We ran r2SCAN on Si6CN7 (space group Pm, #6) (intermediate pair configuration) and found that its net spin moment of the cell is 2 μB and its largest spin moment on one atom is 0.397 μB.
When a neutral W vacancy in Li2NiW2O8 (space group P-1) (26-atom cell) is calculated with PBE, the net spin moment of the cell is 4 μB and the largest spin moment on one atom is 0.805 μB.
We ran LDA on a neutral vacancy on the S sublattice (V_S) (site 2 of 3) in ordered Hf0.5Zr0.5S1.5Se0.5 (space group P3m1, #156) (24-atom supercell) (remark: doubtful: the moment doesn't fit the electron count, so bands are partly filled on this k-mesh) and found that its net spin moment of the cell is 0.746 μB and its largest spin moment on one atom is 0.092 μB.
When Ag at the Mn position (Ag_Mn) in MnZnS2 (space group P3m1, #156) (1 of 9 replaced) is calculated with PBEsol (remark: not the ground state), the net spin moment of the cell is 39 μB and the largest spin moment on one atom is 4.132 μB.
When Bi at the Co position (Bi_Co) in CoF2 (space group P42/mnm, #136) (1 of 8 replaced) is calculated with LDA+U (remark: doubtful: the moment doesn't fit the electron count, so bands are partly filled on this k-mesh), the net spin moment of the cell is 2.553 μB and the largest spin moment on one atom is 2.697 μB.
When N at the O position (N_O) (site 4 of 4) in ZnSiO3 (space group Imm2, #44) (5.56% N-doped) is calculated with LDA, the net spin moment of the cell is 1 μB and the largest spin moment on one atom is 0.449 μB.
We ran PBEsol on a neutral vacancy on the Ga sublattice (V_Ga) (site 6 of 6) in a sheet of Ga3Te2Se (36-atom supercell) (remark: doubtful) and found that its net spin moment of the cell is 0.990 μB and its largest spin moment on one atom is 0.126 μB.
We ran r2SCAN on a neutral N vacancy (site 1 of 8) in Hf2ZrSi3N8 (space group P1) (28-atom cell) and found that its net spin moment of the cell is 1 μB and its largest spin moment on one atom is 0.059 μB.
When Mg at the In position (Mg_In) in pyrochlore In2Ge2O7 (1 of 8 replaced) is calculated with PBE (remark: doubtful), the net spin moment of the cell is 1 μB.
We ran LDA on B substituting for Zn (site 2 of 2) in MgZn2Se3 (space group P3m1) (1 in 8) (remark: doubtful: the moment doesn't fit the electron count, so bands are partly filled on this k-mesh) and found that its net spin moment of the cell is 0.667 μB and its largest spin moment on one atom is 0.227 μB.
When N substituting for O (site 2 of 3) in Cs2Al2As2O7 (space group C2) (1 in 14) is calculated with PBEsol (remark: doubtful: it relaxed to a cell whose proportions differ from the given one's by over 8%), the net spin moment of the cell is 1 μB and the largest spin moment on one atom is 0.279 μB.
When a neutral Al-on-Ni antisite (Al_Ni) (14-fold site) in IrCo2Ni3Al6 (space group I4/mmm, #139) (24-atom supercell) is calculated with PBE (remark: doubtful), the net spin moment of the cell is 1.776 μB and the largest spin moment on one atom is 0.407 μB.